CoPt3 in P4/nmm, tetragonal
functional: DFT-PBEsol
bulk modulus: 271 GPa

Rh7Li in Fm-3m
functional: GFN1-xTB (tight binding)
bulk modulus: 188 GPa

ordered BaZn0.5Cd0.5 in Imm2, orthorhombic
functional: PET-OMat-S (machine-learned potential)
bulk modulus: 18 GPa

ordered Ba0.5Sr0.5Cl2 in P4/mmm, tetragonal
functional: GAM
bulk modulus: 33 GPa

TiAg2Al in Fm-3m
functional: DFT (LDA)
bulk modulus: 143 GPa

Br6GaK in P1, triclinic, in the unit cell of RbGaBr6
functional: DFT-PBEsol
bulk modulus: 4 GPa

Cl3CsGa in Pm-3m, cubic
functional: DFT (LDA)
bulk modulus: 41 GPa

aluminum oxybromide in Pmmn, orthorhombic
functional: r2SCAN+D3(BJ)
bulk modulus: 53 GPa